Compound; Space group; Case; Theory; Remark; Result
H at an interstitial site in low-density amorphous InGaZnO4, ρ = 5.24 g cm⁻³; -; independent structural model 4 with 168 atoms; r2SCAN + transition-state theory; "a learned potential made the glass; the activation energy is too high, to judge by measurements"; "Arrhenius activation energy of the defect diffusivity (q = +1, 100–400 °C) 1.17 eV; Arrhenius pre-exponential of the diffusivity as log10(D0 in cm²/s), q = +1, T = 100–400 °C -2.5"
hafnon (HfSiO4); -; Si vacancy, M_tot = 2 μ_B at q = 0, M_tot = 1 μ_B at q = -1; hybrid DFT (HSE06); "the same atoms are lower as another defect; from an extrapolated curve; such barriers missed their lab check, and real ones can be far lower"; classical hole capture barrier at charge -1 from the configuration coordinate diagram 0.27 eV
amorphous In-Ga mixed oxide with a molar In-to-Ga ratio of 1:1; -; "14 non-hydroxyl O atoms (those within 4 Å of the defect) at interstitial H (charge +1; as a hydroxyl; nearest metals In at 2.7 Å, In at 2.7 Å, Ga at 2.8 Å, In at 2.8 Å and In at 2.9 Å)"; DFT (r2SCAN); "not checked against measurements; a learned potential made the glass; includes a lasting rearrangement of the glass; without the cell's charged background, about 0.2 eV higher per unit of positive charge"; mean O 1s ΔBE (initial state, same atoms, defective minus defect-free) 0.11 eV
a-Si3N4 slab terminated by NH2 (4.3 nm⁻²) and NH (4.3 nm⁻²); -; "reaction [C5H7O2]* + Hf(NO3)4 → NO3* + [C5H7O2]Hf(NO3)3 at a full inhibitor layer of acetylacetone (enol) (bound by Hacac + NH2* → C5H7O2* + NH3; 3.4 per nm²), 1.16 nm² supercell, gas pressure 10 Pa"; transition-state theory on r2SCAN+rVV10; "not checked against measurements; a higher saddle may lie on the way; from a constrained structure, not a true saddle; its edge-sharing tetrahedra may be unusually reactive; one patch of a glass that a learned potential made; the slab has a lower form; with estimated vibrations"; "Ea(from adsorbed state, 250 °C) in the Arrhenius rate law 4.38 eV; log10 of the prefactor of the reaction from the adsorbed state in s⁻¹ at 250 °C 13.1; log10 of the surface reaction rate constant relative to the adsorbed state, k in s⁻¹, T = 250 °C -29.1; log kb (base 10, backward reaction, s⁻¹) at 250 °C -19.8; log10 of the reactive sticking probability at 250 °C -34.4"
amorphous 3:1:2 indium-gallium-zinc oxide; -; "O atom (bonded to 1 In, 1 Ga and 2 Zn; 2.76 Å from the defect) at interstitial H (charge +1; as a hydroxyl; nearest metals Zn at 2.3 Å, Zn at 2.4 Å, In at 2.6 Å, In at 2.6 Å and In at 2.8 Å)"; HSE06 on r2SCAN geometries; "such values missed their lab check; a learned potential made the glass"; ¹⁷O quadrupole coupling constant (C_Q) -2.81 MHz
adsorbed Cu monomer on a pseudomorphic Nb double layer on W(110); -; -; r2SCAN+rVV10; "not checked against measurements; the added element's arrangement is assumed"; lowest-barrier direction's hop activation energy 0.258 eV
AlF3/α-AlF3(01-12) with one AlF3 unit added; -; reaction Al* + 3 F* + 2 SiI4(g) → AlFI2(g) + 2 SiFI3(g) at the added Al atom (originally bonded to 5 F), A = 1.92 nm² per surface cell; ωB97M-V//r2SCAN+rVV10; r2SCAN+rVV10 missed its lab check on which materials etch; ΔE_rxn per atom removed (overall reaction) 2.82 eV
HfSi2; Cmcm; interstitial N; r2SCAN + defect scattering theory; not checked against measurements; "direction-averaged residual resistivity per atomic percent in the dilute limit 40.6 μΩ cm per at.%; dilute-limit defect resistivity per at.% for current along a 38.4 μΩ cm per at.%; dρ_0,b/dc (c → 0) 65.4 μΩ cm per at.%; Δρ0,c per at.% in the dilute limit 17.9 μΩ cm per at.%"
electron-induced heterolytic dissociation Co(SiH3)(CO) → Co(SiH3)⁻ + CO⁺ in the gas phase; -; -; r2SCAN-D4//ωB97X-D3(BJ); "not checked against measurements; the double hybrid and the other functionals disagree; a ground state's spin is unsure"; thermochemical threshold at 0 K 14.59 eV
Ca-substituted anatase TiO2 with 1 Ca on the Ti sublattice and 1 vacancy on the O sublattice per 16 f.u.; -; most stable of the configurations tested, unstressed; DFT-LDA; "the same calculation in r2SCAN+rVV10 missed its lab check; the rutile cell can't hold a distortion that may lower it; these methods wrongly put other TiO2 phases below rutile"; E − E_rutile -57.1 meV per formula unit
a 6-atom Mo cluster on bare TiC(100); -; lowest form found, unreacted with the surface; DFT (PBEsol); "the same calculation in r2SCAN+rVV10 missed its lab check; rests on an intact structure that is metastable against reacting with the surface"; splitting energy into 3-atom + 3-atom adsorbed clusters 2.97 eV
beta-Ga2O3; C2/m; C on O's site next to N on O's site, in its lowest form at each charge; hybrid DFT (HSE06); not checked against measurements; "lowest eigenvalue of the elastic dipole tensor in charge state +3, with the Fermi level at the VBM (positive for lattice expansion) 2.9 eV; intermediate principal double-force moment of the defect (elastic dipole, positive = expansive), charge +3, Fermi level at the top of the valence band 15.4 eV; maximum principal elastic dipole, charge +3, EF − E_VBM = 0 (positive for expansion) 20.7 eV"